{"formula": "Ni2Cu3", "sg": "R-3m", "xc": "r2SCAN", "magnetization M [Bohr magnetons per atom]": 0.14}
{"formula": "Co2Zn", "sg": "No. 139", "xc": "r2SCAN", "magnetic polarization J [T]": 1.18, "spin polarization at the Fermi level [%]": -66}
{"formula": "Pt3Al2", "sg": "No. 139", "xc": "r2SCAN", "⟨V_Bader⟩(Pt) [Å³]": 21.3, "⟨V_Bader⟩(Al) [Å³]": 4.6}
{"formula": "AgInI4", "sg": "No. 82", "xc": "r2SCAN shifted to the HSE06 gap+SOC", "calculated E_onset − Eg [eV]": 0.03, "direct absorption edge (α = 10 μm⁻¹) [eV]": 3.15, "direct absorption coefficient at 589 nm [per μm]": 0.00, "photovoltaic efficiency limit of a 0.5 μm film from direct optical transitions [%]": 10.7}
{"formula": "C6H14AgClN2O4", "sg": "P21/m", "xc": "r2SCAN+rVV10 shifted to the HSE06 gap", "direct absorption edge (α = 1 μm⁻¹) [eV]": 6.29, "calculated E_onset − Eg [eV]": 0.26, "direct absorption edge (α = 10 μm⁻¹) [eV]": 7.26, "direct absorption coefficient at 589 nm [per μm]": 0.00, "photovoltaic efficiency limit of a 0.5 μm film from direct optical transitions [%]": 0.0}
{"formula": "Au7P10I", "sg": "No. 189", "xc": "HSE06", "calculated VBM–CBM gap [eV]": 1.05}
{"formula": "Sc2Ni2Be", "sg": "No. 15", "xc": "r2SCAN", "volume-normalised absorption cross-section of a small spherical particle in water over 400–700 nm [μm²/μm³]": 18, "volume-normalised absorption cross-section of a small spherical particle in water over 700–1350 nm [μm²/μm³]": 4.8}
{"formula": "Tl3PaPu2Se6", "sg": "No. 12", "xc": "r2SCAN+rVV10", "resistivity–mean free path product along the worst axis [×10⁻¹⁶ Ω m²]": 495, "transport spin polarization [%]": 100}
{"formula": "orthorhombic lanthanum ferrite", "xc": "r2SCAN+U", "per-atom electron population of the occupied O(2p) states": 5.0, "occupied O 2p band center relative to the valence band maximum [eV]": -2.47}
{"formula": "KHg2O2I", "sg": "P6222", "xc": "r2SCAN+SOC", "valence-band spin splitting [meV]": 5, "k-linear spin-splitting coefficient of the valence band [eV Å]": 0.08, "conduction-electron spin splitting [meV]": 0.00}
{"formula": "cesium gadolinium sulfate", "sg": "No. 155", "xc": "r2SCAN", "magnetization M [Bohr magnetons per atom]": 0.58}
{"formula": "C17H14O", "sg": "P-1", "xc": "r2SCAN+rVV10", "average net Bader charge per C atom [e]": 0.03, "average net Bader charge per H atom [e]": 0.05, "average net Bader charge per O atom [e]": -1.18}